{"formula": "amorphous indium gallium zinc oxide with an atomic ratio of In:Ga:Zn = 3:2:1", "case": "In atom (bonded to 6 O; 3.85 Å from the defect) at an O vacancy (charge +2; the missing O was bonded to 4 In; nearest metals In at 2.3 Å, In at 2.4 Å, In at 2.6 Å, In at 2.7 Å and Ga at 3.3 Å)", "xc": "HSE06 on r2SCAN geometries", "remark": "such values missed their lab check, which had only other elements; a learned potential made the glass; the structure isn't a minimum in HSE06", "nuclear quadrupole interaction constant C_Q(¹¹⁵In) [MHz]": -326}
{"formula": "In-Zn-O in the amorphous phase (In:Zn at. ratio 2:1)", "case": "In atom (bonded to 5 O; 3.57 Å from the defect) at an O vacancy (charge 0; the missing O was bonded to 3 In and 1 Zn; nearest metals In at 1.2 Å, In at 2.2 Å, In at 2.4 Å, Zn at 2.6 Å and In at 3.6 Å)", "xc": "r²SCAN", "remark": "such values missed their lab check, which had only other elements; a learned potential made the glass; it may ionize in a larger cell", "nuclear quadrupole interaction constant C_Q(¹¹⁵In) [MHz]": -131, "quadrupolar asymmetry": 0.83}